DFT-r2SCAN predicts that hexagonal NbSn6V6 (No. 191) has a L* of 76, an a* value of -1, a yellowness (b*) of 4 and a C*ab of 4.
DFT-r2SCAN gives hexagonal KSn2 (No. 194) a L* of 85, an a* value of 1, a yellowness (b*) of 2 and a C*ab of 2.
DFT-r2SCAN predicts that ZrCu4Al2 (P21/m) has a L* of 78, an a* value of 1, a yellowness (b*) of 3 and a C*ab of 3.
DFT-r2SCAN gives tetragonal HfInMgRh (No. 99) a L* of 78, an a* value of 4, a yellowness (b*) of 3 and a C*ab of 5.
DFT-r2SCAN predicts that MgAg2Zn2 (P4/mbm) has a L* of 90, an a* value of 0.00, a yellowness (b*) of -2 and a C*ab of 2.
DFT-r2SCAN gives CaNi5Sb3 (Cmcm) a L* of 77, an a* value of 1, a yellowness (b*) of 13 and a C*ab of 13.
DFT-r2SCAN predicts that hexagonal Al6NiZn2 (No. 189) has a L* of 89, an a* value of 2, a yellowness (b*) of -4 and a C*ab of 4.
DFT-r2SCAN gives LaHfAuAs3 (P21/m) a L* of 73, an a* value of -4, a yellowness (b*) of -1 and a C*ab of 4.
r2SCAN+rVV10 predicts that monoclinic La6P2STe3 (No. 12) has a L* of 52, an a* value of -9, a yellowness (b*) of -7 and a C*ab of 12.
DFT-r2SCAN predicts that orthorhombic In5Ir (No. 51) has a L* of 85, an a* value of 0.00, a yellowness (b*) of 2 and a C*ab of 2.
DFT-r2SCAN gives hexagonal Mg2ScZn6 (No. 191) a L* of 87, an a* value of 3, a yellowness (b*) of 6 and a C*ab of 7.
DFT-r2SCAN predicts that tetragonal GeMgRu (No. 107) has a L* of 75, an a* value of -2, a yellowness (b*) of -3 and a C*ab of 4.
DFT-r2SCAN predicts that tetragonal AuZn2Zr3 (No. 123) has a L* of 79, an a* value of 1, a yellowness (b*) of 7 and a C*ab of 7.
DFT-r2SCAN predicts that ScAl (Pbam) has a L* of 79, an a* value of 1, a yellowness (b*) of 0.00 and a C*ab of 1.
DFT-r2SCAN gives orthorhombic H3RhY (No. 63) a L* of 76, an a* value of 2, a yellowness (b*) of 18 and a C*ab of 19.
DFT-r2SCAN gives rhombohedral CuGa3Pt2 (No. 167) a L* of 82, an a* value of 0.00, a yellowness (b*) of 11 and a C*ab of 11.
DFT-r2SCAN predicts that tetragonal Al4Ni3Pd (No. 123) has a L* of 64, an a* value of 4, a yellowness (b*) of -15 and a C*ab of 15.
r2SCAN+rVV10 predicts that LaSn2Bi2 (Cmcm) has a L* of 87, an a* value of 2, a yellowness (b*) of 2 and a C*ab of 3.
r2SCAN+rVV10 predicts that Cs2AgAuCl6 (Fm-3m) has a L* of 40, an a* value of 18, a yellowness (b*) of 31 and a C*ab of 36.
r2SCAN+rVV10 predicts that rhombohedral La8Sb3SeTe4 (No. 166) has a L* of 58, an a* value of 0.00, a yellowness (b*) of -5 and a C*ab of 5.
DFT-r2SCAN gives cubic AgCo4Hf (No. 216) a L* of 80, an a* value of 4, a yellowness (b*) of 4 and a C*ab of 6.
DFT-r2SCAN predicts that hexagonal Fe3Sc2V (No. 194) has a L* of 78, an a* value of 1, a yellowness (b*) of 3 and a C*ab of 3.
DFT-r2SCAN predicts that LaYPt2Si2 (P-3m1) has a L* of 79, an a* value of 1, a yellowness (b*) of 24 and a C*ab of 24.
DFT-r2SCAN gives Ba2Pt6SnSi (C2/m) a L* of 78, an a* value of 0.00, a yellowness (b*) of 1 and a C*ab of 1.
DFT-r2SCAN gives orthorhombic Al3La2 (No. 43) a L* of 82, an a* value of -1, a yellowness (b*) of 2 and a C*ab of 3.
DFT-r2SCAN predicts that hexagonal GeNi3Sc2 (No. 194) has a L* of 79, an a* value of -1, a yellowness (b*) of 2 and a C*ab of 2.
r2SCAN+rVV10 gives orthorhombic Bi2Ge2Y5 (No. 64) a L* of 71, an a* value of 0.00, a yellowness (b*) of 6 and a C*ab of 6.
DFT-r2SCAN gives TaNbNi2B2 (Amm2) a L* of 78, an a* value of 0.00, a yellowness (b*) of 2 and a C*ab of 2.
DFT-r2SCAN gives Ca2AgGeSi2 (Fmmm) a L* of 72, an a* value of -2, a yellowness (b*) of -3 and a C*ab of 4.
DFT-r2SCAN gives monoclinic F5HgZn (No. 15) a L* of 59, an a* value of -10, a yellowness (b*) of 6 and a C*ab of 12.
DFT-r2SCAN gives monoclinic Al2CuPd8 (No. 12) a L* of 82, an a* value of 1, a yellowness (b*) of 4 and a C*ab of 4.
DFT-r2SCAN gives tetragonal As4BaNi8 (No. 87) a L* of 77, an a* value of 0.00, a yellowness (b*) of 4 and a C*ab of 4.